Simulation summary

r²SCAN+rVV10 run on Be3SiPS2Cl3 in I212121 finished: magnetization M = 0.00 μB/atom